[optB88-vdW//rev-vdW-DF2] the reaction Al(MeCp)I* → AlI* + (MeCp)* on Al-terminated D023-ZrAl3(110) (remark: this method puts whole depositions too far uphill): reaction energy (each species adsorbed separately) = 0.23 eV
[RPBE//rev-vdW-DF2] reaction Cu(hfac)(vtms)* → Cu(vtms)* + hfac* on Al/Cu-terminated η2-CuAl(001) (axes b < c < a), hfac: hexafluoroacetylacetonate, vtms: vinyltrimethylsilane, SiC5H12 (remark: this method puts whole depositions too far uphill): reaction energy (each species adsorbed separately) = -0.62 eV
[r2SCAN+rVV10//rev-vdW-DF2] dissociation of adsorbed CH3OH into CH3O* and H* on Rh(111) bearing 1.3 hexafluoroacetylacetonate per nm², 1.57 nm² cell, hfac: hexafluoroacetylacetonate (remark: not checked against measurements; the slab's lower magnetic state isn't used): reaction energy (each species adsorbed separately) = 0.09 eV
[RPBE//rev-vdW-DF2] the reaction SiI3OCH3* → SiI2OCH3* + I* on Si-terminated HfSi(210) (axes b < c < a) (remark: not checked against measurements; an adsorbate has partly split): reaction energy (each species adsorbed separately) = -0.83 eV
[r2SCAN on r2SCAN+rVV10 geometries] organosilicate glass (SiCOH) with one methyl group to three Si (modelled as Si30C10O55H30), reaction Si-O + CH3OH → Si-OCH3 + H-O of one molecule with one Si-O bond, at one 1.62 Å bond picked for a low transition state, with the attacked Si bonded to 4 O, and the leaving O to 2 Si at an angle of 122° to the bond (remark: the same calculation in r2SCAN+rVV10 missed its lab check on reaction energies; the glass is a bond-switching model): reaction energy (from the free gas and the empty glass, negative if favourable) = -0.02 eV
[r2SCAN+rVV10] SiOₓ glass (x = 1.5, simulated as Si44O66), reaction Si-Si + HCl → Si-Cl + H-Si of one molecule with one Si-Si bond, single site chosen for a low-energy TS: bond length 2.38 Å, Si under attack bound to 3 O and 1 Si, departing Si bound to 2 O and 2 Si with angles of 108°, 108° and 115° to that bond (remark: this method missed its lab check on reaction energies; the glass is a bond-switching model): reaction energy (from the free gas and the empty glass, negative if favourable) = -0.90 eV
[rev-vdW-DF2] Si2H6* dissociation to 2 SiH3* on the Si-terminated (112) surface of tetragonal MoSi2 with 19.4 Mo adatoms per nm², surface cell area 1.24 nm² (remark: not checked against measurements; the surface itself rearranges; the layer rearranges into a lower form than its reference; an adsorbed state may be short-lived; it may split as it lands): reaction energy (each species adsorbed separately) = -1.94 eV
[rev-vdW-DF2] the reaction CH2N* → CH2* + N* on Pt(111) (remark: not checked against measurements): reaction energy (each species adsorbed separately) = 0.29 eV